First-principles data

Calculations on Sr3CaCl8 [I4/mmm] with DFT-r2SCAN yield a heat of formation of -2.81 eV/atom. With GAM, we obtain for GaInSb$_{2}$O$_{8}$ [P$\bar{1}$, #2] (remark: doubtful: it includes the strain energy of another functional's geometry) a heat of formation of -1.41 eV/atom. With DFT (LDA), we obtain for Pb3Ge4 [R-3m] (remark: doubtful: it includes the strain energy of another functional's geometry) a heat of formation of 0.22 eV/atom. Calculations on PtNaPS$_{4}$ [I4/mcm, #140] with r2SCAN+D3(BJ)-ATM yield a heat of formation of -0.72 eV/atom. Calculations on Sn$_{3}$Hf$_{2}$S$_{10}$ [P$\bar{3}$m1, #164] with optB88-vdW (remark: doubtful: it includes the strain energy of another functional's geometry) yield a heat of formation of -1.03 eV/atom. With WC, we obtain for Co$_{4}$Nb$_{2}$Ta$_{2}$Si$_{3}$Ge [I$\bar{4}$2m, #121] (remark: doubtful: it includes the strain energy of another functional's geometry) a heat of formation of -0.66 eV/atom. Calculations on Sn2Ge3S2Se3 [R3m] with r2SCAN+rVV10 yield a heat of formation of -0.30 eV/atom. With SevenNet-l3i5+D3(BJ) (machine-learned potential), we obtain for Zr$_{2}$S$_{4}$Br$_{3}$Cl [P1, #1] a heat of formation of -1.40 eV/atom. With DFT-PBEsol, we obtain for Rb$_{5}$Cs$_{3}$Te$_{4}$ [Pm, #6] a heat of formation of -0.99 eV/atom. Calculations on W2CuRh [Pmm2] with DFT-r2SCAN yield a heat of formation of 0.11 eV/atom. With r2SCAN+D3(BJ), we obtain for WScAcO$_{6}$ [P312, #149] a heat of formation of -3.27 eV/atom. Calculations on GaNiTa [I4mm, #107] with DFT-PBEsol yield a heat of formation of -0.33 eV/atom. With PET-OMat-S+D3(BJ) (machine-learned potential), we obtain for In$_{2}$SeS [Cm, #8] (remark: doubtful: it relaxed to a cell whose proportions differ from the given one's by over 8%) a heat of formation of -0.55 eV/atom. With r2SCAN+rVV10, we obtain for Mn$_{3}$V$_{6}$Ti$_{2}$Hf [Immm, #71] a heat of formation of -0.05 eV/atom. With BLYP, we obtain for GaK$_{2}$Cl$_{5}$ [I4mm, #107] a heat of formation of -1.60 eV/atom. Calculations on K5AuAs2 [R-3m] with DFT-r2SCAN yield a heat of formation of -0.57 eV/atom. Calculations on VTi3C2Si2 [Pmm2] with SOGGA yield a heat of formation of -0.34 eV/atom. Calculations on AlGa$_{2}$BP$_{4}$ [I$\bar{4}$2m, #121] with r2SCAN+SOC (remark: doubtful: it includes the strain energy of another functional's geometry) yield a heat of formation of -0.47 eV/atom. With DFT-HSE06, we obtain for Sc2RuAgC [P4/mmm] (remark: doubtful: it includes the strain energy of another functional's geometry) a heat of formation of -0.51 eV/atom. With DFT-r2SCAN, we obtain for HfAgCuIn [F-43m] a heat of formation of -0.09 eV/atom. With DFT-r2SCAN, we obtain for Al$_{2}$Hf$_{3}$B$_{4}$ [R32, #155] a heat of formation of -0.56 eV/atom. With DFT (LDA), we obtain for W$_{2}$O$_{2}$Cl$_{3}$F$_{3}$ [Pm, #6] (remark: doubtful: it includes the strain energy of another functional's geometry) a heat of formation of -2.06 eV/atom. With rMS-RPBEl, we obtain for ZrV2S3Se3 [P3m1] (remark: doubtful: it includes the strain energy of another functional's geometry) a heat of formation of -0.91 eV/atom. Calculations on AlGa$_{4}$ScN$_{6}$ [P3m1, #156] with DFT-PBEsol yield a heat of formation of -0.87 eV/atom.